Calculated properties

compound & system & functional & remark & result \\
\hline
reaction intermediate along the gas-phase insertion pathway from ZrCl$_4$ and SiF$_2$ to Zr(SiClF$_2$)Cl$_3$ & singlet, both breaking and forming bonds present & ωB97X-D3(BJ) & - & S − ΣS(free reactants) at 298 K, 1 bar -164.1 J/(mol K); d(Zr–F) of the additional bond between the reactants 2.29 Å; Mayer bond order of the additional Zr–F bond between the two reactants 0.26; total Hirshfeld charge of the reactant 1 fragment -0.02 e \\
the gas-phase dissociative ionization e⁻ + SiH2(CO) → SiH2 + CO⁺ + 2 e⁻ & - & ωB97M-V//ωB97X-D3(BJ) & not checked against measurements & thermochemical onset at 0 K 15.16 eV \\
clean C(100)-(2×1) surface of diamond, with symmetric dimers, after uptake of 7.9 H atoms/nm² & surface area of 1.01 nm² per cell & r2SCAN+rVV10 & r2SCAN+rVV10's magnetism here may be an artefact & mean net atomic charge (Bader) of added H with 1 C neighbors 0.01 e; average H–C bond length of added H bonded to 1 C 1.091 Å \\
Mo(110), with half a layer of O in threefold hollows (2×1) & O atom (bonded to C, and to 2 Mo of the surface) of intact adsorbed MeCHO, coverage 0.89 per nm² & PBEsol ΔSCF on r2SCAN+rVV10 geometries & - & O 1s XPS peak position on a Fermi-referenced binding-energy scale calibrated with one measured line 531.38 eV \\
reaction Rh(Me-amd)* + H* → Rh* + HMe-amd* on Si-terminated MnP-type RhSi(011) (axes b < a < c) & HMe-amd: N,N'-dimethylacetamidine, Me-amd: N,N'-dimethylacetamidinate & harmonic transition-state theory on optB88-vdW//rev-vdW-DF2 & the same calculation in rev-vdW-DF2 missed its lab check on barriers; the saddle is only one stage's, and another may be higher; DFT didn't follow the whole path & log10 of the forward rate coefficient in s⁻¹ per surface site at 200 °C, for unit coverages of the reactants 3.2; log10 of the forward rate coefficient in s⁻¹ per surface site at 300 °C, for unit coverages of the reactants 4.8; log10 of the forward rate coefficient in s⁻¹ per surface site at 400 °C, for unit coverages of the reactants 6.0; log10 of the reverse rate constant in s⁻¹ at 300 °C, per site at unit coverages 9.3 \\
SiHI$_2$* dissociation to SiHI* + I* on Si-terminated PtSi(011) (cell axes ordered b < a < c) & - & RPBE//rev-vdW-DF2 & not checked against measurements & ΔE$_r$ (each adsorbed species calculated separately) -0.22 eV \\
defect complex V_O + 2 F near the heterointerface of an amorphous SiO$_2$ film on amorphous InGaZnO$_4$ & 1.2 Å into the a-InGaZnO$_4$ from interface 2 & HSE06 hybrid DFT & one site in one model & total spin magnetisation in charge state 0 0.00 Bohr magnetons \\
O dangling bond with a single Hf back neighbor near the interface of an amorphous HfO$_2$ film on monolayer WS$_2$ & 1.4 Å into the amorphous HfO2 from interface 1, total charge 0, reaction: O-H + H′2 → O-H′ + HH′ & HSE06+D3(BJ) & one path at one site in one model; not checked against measurements & E$_{TS}$ − E$_{IS}$ 1.63 eV; reverse barrier 1.56 eV; reaction energy, ΔE 0.07 eV \\
zinc-blende SiGe & H$_\text{i}$, ordered alloy, at the energy minimum of the migration path & HSE06 hybrid DFT & not checked against measurements & relaxation volume in charge state -1 with the Fermi level at the valence band maximum 1.4 Å³; relaxation volume at charge -1, Fermi level at the bottom of the conduction band 4.2 Å³ \\
gas-phase reaction cyclo[CH(CH3)CH2CH2CH2CH2] → cyclo[C(CH3)CH2CH2CH2CH] + H2 & - & r2SCAN+rVV10//PBE0-D3(BJ) & not checked against measurements & enthalpy of reaction at 298 K 105.0 kJ mol⁻¹ \\
the gas-phase ion-pair formation e⁻ + Si(OEt) → Si⁻ + OEt⁺ (rearranged) + e⁻ & - & r2SCAN-D4//ωB97X-D3(BJ) & not checked against measurements & thermochemical onset at 0 K 9.27 eV \\
3C-SiC & Nb$_\text{C}$, defect charge +1, Nb in a relaxed off-site position, scattering by free carriers excluded, 1e20 defects per cm³ & HSE06 (partly with r2SCAN force constants) + T-matrix and Boltzmann transport & the same calculation in r2SCAN missed its lab check on dopants that give free carriers; the defect's scattering is probably a little low; may not be converged in the phonon mesh; from a small supercell, whose images affect the defect strongly & lattice thermal conductivity at 300 K with a boundary scattering length of 20 nm 26.1 W m⁻¹ K⁻¹; lattice thermal conductivity at 300 K with a boundary scattering length of 100 nm 48.7 W m⁻¹ K⁻¹; lattice thermal conductivity at 300 K with a boundary scattering length of 1000 nm 71.9 W m⁻¹ K⁻¹ \\
amorphous TiO$_2$ surface with an OH density of 4.1 nm⁻² & reaction AcOH → OAc* + H* (by O-H scission; AcOH = acetic acid), A = 1.46 nm² per cell & rev-vdW-DF2//r2SCAN+rVV10 & r2SCAN+rVV10 missed its lab check on barriers; one patch of a glass that a learned potential made & activation barrier relative to the adsorbed state 0.22 eV; TS energy relative to separated reactants -0.95 eV \\
gaseous Mo(O2CH)3⁻ & quintet, anion of: tris(formato)molybdenum & ωB97X-D3(BJ) & - & shortest center-to-ligand Mo-O distance 2.105 Å; longest center-to-ligand Mo–O distance 3.054 Å; smallest O–Mo–O valence angle 47 deg; largest angle subtended at Mo by two O atoms 164 deg \\
freestanding (001)-oriented monoclinic HfO$_2$ (P21/c) thin film with a thickness of 8 cation layers & with 2 adsorbed H$_2$O per face in a 26 Å² surface unit cell & r2SCAN+rVV10 & not checked against measurements & average metal–OH bond length of surface μ_2-OH 2.17 Å; mean Bader charge q$_B$ of surface OH species shared by 2 metal centres -0.70 e; ⟨M–H$_2$O⟩ bond length for surface H$_2$O on 1 metal center 2.33 Å; average q$_{Bader}$ of surface H$_2$O bound to 1 cation 0.02 e \\
amorphous In-Ga-Zn oxide (In:Ga:Zn = 2:1:1) & O atom (bonded to 1 In, 1 Ga and 1 Zn at 1.83 to 2.07 Å), defect-free, quenched sample 6 & HSE06 on r2SCAN geometries & such values missed their lab check; a learned potential made the glass & ¹⁷O QCC (C_Q) 4.29 MHz \\